Simulation summary

Compound	Symmetry	Theory	Remark	Formation energy from the elements [eV atom⁻¹]
In7Al	P-6m2	MS0	doubtful: it includes the strain energy of another functional's geometry	0.06
V$_2$Ni	Fmmm	optB86b-vdW	-	-0.15
IrAgCuAl	F$\bar{4}$3m	SOGGA11	-	-0.21
spinel CdIn$_2$O$_4$	-	LDA	-	-1.77
Bi$_3$S$_3$O$_2$	I4/mmm	MACE-MPA-0+D3(BJ) (machine-learned potential)	-	-0.93
AgCuIn2Se4	I-4	PBEsol	-	-0.39
Cs$_2$KOI	P4/mmm	HSE06	-	-1.25
RbVOCl$_4$	C2	SOGGA	-	-1.61
Ca$_3$Ag$_2$Zn$_2$P$_4$	P$\bar{3}$m1	r2SCAN+SOC	-	-0.82
ZrW$_2$Si$_2$	P4/mbm	PBEsol	-	-0.30
Eu$_2$AgMg	Amm2	r2SCAN	doubtful: it relaxed to a cell whose proportions differ from the given one's by over 8%	-0.16
InGaB2As3Sb	Cm	OFR2	doubtful: it includes the strain energy of another functional's geometry	0.05